Computed values

a-InGaZnO4 cooled at a rate of 270 × 10¹² K/s, O atom (bonded to 2 Ga and 1 Zn; 3.58 Å from the defect) at interstitial H (charge +1; as a hydroxyl; nearest metals Ga at 2.4 Å, Zn at 2.6 Å, Ga at 2.6 Å, In at 2.7 Å and In at 2.7 Å) by LAK on r²SCAN geometries (remark: such values missed their lab check; a learned potential made the glass) -> ¹⁷O C_Q 5.11 MHz